formula; space group; theory; result
Sr₂Pt₃InSi₄; P4̄m2; r²SCAN; states at Fermi level with spin-orbit coupling 0.36 per eV per atom
C5H6N6S4; P-1; r2SCAN+rVV10; "energy above hull 240 meV/atom; cohesive energy 4.39 eV/atom; density 1.88 g/cm³"
Ti₃N₂; P3̄m1; r²SCAN; "plasma frequency 3.52 eV; rms Fermi velocity 2.85 ×10⁵ m/s; resistivity times mean free path 12.0 ×10⁻¹⁶ Ω m²; lowest plasma frequency 3.51 eV; highest plasma frequency 3.53 eV; resistivity times mean free path along best axis 11.8 ×10⁻¹⁶ Ω m²"
Rb₃(B₁₂H₁₂)Cl; R3̄m; r2SCAN + spin-orbit coupling; "valence spin splitting 0.00 meV; valence spin splitting coefficient α 0.00 eV Å; conduction spin splitting 0.00 meV; conduction spin splitting coefficient α 0.00 eV Å"